Simulation summary

DFT (PBE) run on Mg2S5Zr2 in No. 164 finished: net spin moment = 0.00 μB/atom
r2SCAN+rVV10 run on BaBr3I3LaNa in No. 174 finished: net spin moment = 0.00 μB/atom
r2SCAN meta-GGA run on InNi2Tb in No. 225 (remark: 4f moments left out) finished: net spin moment = 0.00 μB/atom
r2SCAN meta-GGA run on Li8O6Sn in No. 148 finished: net spin moment = 0.00 μB/atom
r2SCAN meta-GGA run on GeRuTm in No. 62 (remark: 4f moments left out) finished: net spin moment = 0.00 μB/atom
r2SCAN meta-GGA run on BiO6Ra2Ta in No. 87 finished: net spin moment = 0.00 μB/atom
r2SCAN meta-GGA run on BBeC2Sc2 in No. 44 finished: net spin moment = 0.00 μB/atom
r2SCAN meta-GGA run on IOSc in No. 59 finished: net spin moment = 0.00 μB/atom
r2SCAN meta-GGA run on CsLuMgS3 in No. 63 finished: net spin moment = 0.00 μB/atom
r2SCAN meta-GGA run on Mg6N2PSb in No. 44 finished: net spin moment = 0.00 μB/atom
r2SCAN meta-GGA run on Bi2F7Rb in No. 12 finished: net spin moment = 0.00 μB/atom
DFT (PBEsol) run on Li2S4SnSr in No. 121 finished: net spin moment = 0.00 μB/atom
DFT (PBEsol) run on Ge2O6Th in No. 155 finished: net spin moment = 0.00 μB/atom
DFT (PBEsol) run on La2RuAl in Fm-3m finished: net spin moment = 0.00 μB/atom
r2SCAN+U run on LiCoF4 in P21/c finished: net spin moment = 0.00 μB/atom
DFT (PBE) run on V2BeAl4Si in Pmm2 finished: net spin moment = 0.00 μB/atom